DFT results

Be2NiZnAl2 in Pm was studied in DFT (PBE), where its average of the 11 shortest interatomic distances from the Ni site equals 2.428 Å.